Simulation summary

The band of the bend of OH bonded to Si (one mode per cell) at the reacting site after the step O-HfCl3* + H2O → O-HfCl2(OH)* + HCl (earlier: HfCl4 binds at O-H and loses Cl as HCl) on low-cristobalite SiO<sub>2</sub>(101) (single-silanol coverage: 4.9 nm⁻²) (slab model with a cell area of 1.6 nm²) was studied in DFT (PBEsol) (remark: not checked against measurements; the product may have lower forms; rough, from few k-points), where its infrared intensity (per cell, summed over both in-plane directions) equals 61 km/mol.